Simulation summary

bare Cu(111) facet, reaction BCl3 → BCl2* + Cl* (dissociative adsorption), surface cell area 0.88 nm²
functional: RPBE//r2SCAN+rVV10
remark: not checked against measurements
adsorption energy before reaction (negative if bound): 0.83 eV
reaction energy (from the separated reactants to the product): 0.65 eV
reaction energy (from the separated reactants to the product, at the best site found): 0.57 eV

hydroxylated α-Al2O3(0001), with 15.3 bridging OH per nm², C atom (in C8H10O2Ru; bonded to 3 H and C; one of 2 alike) of the adsorbed product of the step Ru(dmbd)(CO)3 → Ru(dmbd)(CO)2* + CO (dmbd = 2,3-dimethylbutadiene), coverage 0.73 per nm²
functional: r2SCAN ΔSCF on r2SCAN+rVV10 geometries
remark: its lab check passed, but had no case like this; the product may have lower forms
core-level C 1s binding energy (from the vacuum level of the adsorbate-free surface, calibrated to one measured line): 289.84 eV

breaking of the Si-Ge bond in a cluster model of SiGe, Si(SiH₃)₂(OH)-GeH₃, on reaction with HF₂⁻ in the aqueous phase, plus 3 explicit H2O, etchant conc. 1 M, proceeding associatively
functional: ωB97M-V/SMD//B3LYP-D4
remark: this method missed its lab check; the change with temperature is unreliable; rough, as its top isn't a saddle; ωB97M-V's barriers for Ge and SiGe are far above those from measured etch rates
Gibbs energy barrier at 80 °C (largest rise from the reactants or any minimum reached first): 66.9 kJ/mol
log10 of the Eyring rate per bond in s⁻¹ (80 °C, 1 mol/L of etchant): 3.0

reaction Ru(chd)(CO)3* → Ru(cyclo[CH2CHCHCHCHCH])(CO)3* + H* on Ru/Si-terminated CsCl-type RuSi(110), chd: 1,3-cyclohexadiene
functional: rev-vdW-DF2
remark: this method missed its lab check; the barrier may be too low, as DFT didn't follow the whole path
activation barrier from the adsorbed reactant: 0.89 eV
energy of the transition state relative to the gas-phase reactant: 0.26 eV